First-principles data

According to r²SCAN ΔSCF on r²SCAN+rVV10 geometries, an N atom (bonded to 2 C and Sn, and to Zr of the surface; one of 2 alike) of intact adsorbed Sn(NMe2)4 on pristine monoclinic ZrO2(-111) (adsorbed at an areal density of 0.75/nm²) (remark: not checked against measurements) has a N 1s core-level shift relative to N bonded to 2 C and Sn in gas-phase Sn(NMe2)4 of -0.41 eV, an initial-state N 1s CLS (ref.: N bonded to 2 C and Sn in gas-phase Sn(NMe2)4) of 0.79 eV and a final-state contribution to the N 1s core-level shift vs. N bonded to 2 C and Sn in gas-phase Sn(NMe2)4 of -1.20 eV.

At the PBEsol ΔSCF on r²SCAN geometries level, N on O's site next to Si on Al's site in α-Al2O3 (R-3c) (charge -2, atom: N with 1 Si at 1.69 Å and 3 Al at 1.88 to 1.96 Å, part of the defect) (remark: such values missed their lab check) shows a N 1s BE shift referenced to the nitrogen-on-oxygen defect with charge -1 of 0.58 eV.

At the PBEsol ΔSCF on r²SCAN+rVV10 geometries level, an N atom (in N2, which has no bond to the surface; bonded to N; one of 2 alike) of reacted N2O (split into N2 (with no bond to the surface) and O (on P)) on bare, unpassivated (110) InP (adsorbed at an areal density of 0.68/nm²) (remark: not checked against measurements; other products may be lower; less sure, as electrons probably drifted into a level that the hole pulls down; a charge-transfer final state, so the main line may lie higher) shows a N 1s core-level shift (CLS) from N bonded to N in the free N2O molecule of -2.59 eV.

According to PBEsol ΔSCF on r²SCAN+rVV10 geometries, an N atom (in C4H13N2O3Si; bonded to 2 C and Si; one of 2 alike) of the adsorbed product of the step O-SiH(NMe2)2* + O3 → O-SiH(NMe2)(NMeCH2-OOOH)* (earlier: SiH(NMe2)3 binds at O-H and loses NMe2 as HNMe2) on α-cristobalite SiO2(101) surface with 4.9 single silanol groups per nm² (adsorbed at an areal density of 0.61/nm²) (remark: not checked against measurements; the product may have lower forms) has a N 1s core-level shift relative to N bonded to 2 C and Si in gas-phase SiH(NMe2)3 of 0.82 eV.

According to PBEsol ΔSCF on r²SCAN+rVV10 geometries, an N atom (bonded to 2 C and Ta; one of 3 alike) of intact adsorbed Ta(NMe2)5 on bare cubic TaN(100), distorted (coverage 0.65 per nm²) (remark: not checked against measurements; the thin slab distorts; the surface is metastable, as it has a lower form; partly dissociated, with a bond stretched by over 18%; the slab is probably too thin, so it may be 0.4 eV off; the hole is probably overscreened in this small cell; a charge-transfer final state, so the main line may lie higher) has a core-level N 1s binding-energy shift (relative to N bonded to 2 C and Ta in gaseous Ta(NMe2)5, a mean over 5 such atoms, after adding the adsorbate-free surface's work function) of -0.81 eV.

According to r²SCAN ΔSCF on HSE06 geometries, an N atom (bonded to 1 Si at 1.77 Å and 3 Ga at 1.94 to 2.00 Å; bonded to the added Si; 1.5 Å into the GaN from the interface at the Ga face (0001) of GaN) at a Ga dangling bond (backed by three N) with Si in place of the Ga (charge +1; spin moment 1 μB; 0.8 Å into the GaN from the interface at the Ga face (0001) of GaN) in a stack of SiO2 on polar-face GaN (remark: atoms' shifts narrowly missed their lab check; one small model of the interface; the mean of any spin-split line) has a N 1s chemical shift relative to the same atom in the absence of the defect of 1.04 eV.

At the HSE06 ΔSCF on r²SCAN geometries level, a defect pair of a Zr-for-Al substitution and an Al vacancy in AlN (charge -2, atom: N with 3 Al at 1.78 to 1.80 Å, 2.1 Å from the defect) (remark: such values missed their lab check) shows a N 1s BE shift vs. pristine crystal of -2.69 eV.

At the PBEsol ΔSCF on r²SCAN+rVV10 geometries level, an N atom (bonded to 2 C and Zr, and to Si of the surface; one of 3 alike) of intact adsorbed ZrCp(NMe2)3 on bare β-Si3N4(0001) (coverage 0.67 per nm²) (remark: not checked against measurements; the surface is metastable, as it has a lower form; partly dissociated, with a bond stretched by over 18%) shows a ΔEB N 1s relative to ZrCp(NMe2)3 in the gas phase, N with 2 C and Zr neighbours, averaged over 3 atoms of 1.78 eV.